Calculated properties

formula	space group	method	states at the Fermi level per eV per atom of its element (Ce 5d)	states at the Fermi level per eV per atom of its element (Ce 4f)	states at the Fermi level per eV per atom of its element (Ge 4s)	states at the Fermi level per eV per atom of its element (Ge 4p)	states at the Fermi level per eV per atom of its element (C 2p)
Ce5Ge3C	Pm	r2SCAN	0.27	1.58	0.004	0.073	0.037